Formula  Space group  Case  Theory  Result
ZrAl3-type InPd3  -  uniaxial strain ε = +1% along [001]  r²SCAN+SOC  density of states within about 0.2 eV of the Fermi energy 0.312 states/eV per atom; total energy per atom referenced to zero strain 0.352 meV per atom; uniaxial stress (tension positive) 0.701 GPa
AlCu2Pt  F-43m, cubic  -  GGA-PBEsol  density of states within about 0.2 eV of the Fermi energy 0.318 states/eV per atom; average vF 10.09 10⁵ m/s; elastic stiffness coefficient c11 174.7 GPa; elastic stiffness coefficient c12 186.8 GPa; elastic stiffness coefficient c44 97.14 GPa; direction-averaged Drude plasma frequency 8.188 eV
Mo4Al3  I4/mmm  -  r²SCAN  density of states within about 0.2 eV of the Fermi energy 0.573 states/eV per atom
PtPd2Au  P4/mmm  on the lattice of PtPd2Cu  PBEsol+SOC  density of states within about 0.2 eV of the Fermi energy 1.084 states/eV per atom; average vF 3.491 10⁵ m/s
LaNiCuZn  R3m  on the lattice of YNiCuZn  GGA-PBEsol  density of states within about 0.2 eV of the Fermi energy 0.643 states/eV per atom; average vF 4.220 10⁵ m/s; direction-averaged Drude plasma frequency 4.786 eV; ab-plane unscreened plasma frequency 5.385 eV; Drude plasma energy ħω_p along the c axis 3.275 eV; ρ × λ (directional average) 10.56 10⁻¹⁶ Ω m²
NiPb2YZn  I-4m2, tetragonal  -  WC  density of states within about 0.2 eV of the Fermi energy 0.304 states/eV per atom
InSiZr6  Pm-3, cubic  -  rev-vdW-DF2  density of states within about 0.2 eV of the Fermi energy 1.337 states/eV per atom
AuPd  Pmmn, orthorhombic  fixed AuCu cell  r²SCAN  density of states within about 0.2 eV of the Fermi energy 0.709 states/eV per atom; average vF 4.271 10⁵ m/s
Nb2Ru  P-3m1, trigonal  pressure: 6 GPa  r²SCAN  density of states within about 0.2 eV of the Fermi energy 0.430 states/eV per atom
C2TaZr  Pmmn, orthorhombic  fixed TaNbC2 cell  r²SCAN  density of states within about 0.2 eV of the Fermi energy 0.246 states/eV per atom
Cu2Ga2HfMg  P-3m1, trigonal  -  BEEF-vdW  density of states within about 0.2 eV of the Fermi energy 0.291 states/eV per atom
Hf2N4TaZr  P3m1, trigonal  -  HSE  density of states within about 0.2 eV of the Fermi energy 0.294 states/eV per atom